DFT results

crystal  space group  system  functional  average distance from Se to its 7 nearest neighbors [Å]  average distance from S to its 7 nearest neighbors [Å]
Y2SeSF2  P2/m  1 + 1 superlattice  HSE  3.018  2.917